With RPBE on r²SCAN geometries, we obtain for Sb dissolved in W in Im-3m, cubic (remark: the same calculation in r2SCAN missed its lab check on differences between solutes) an activation energy for vacancy-mediated diffusion at equilibrium, referenced to the most stable site of 4.55 eV.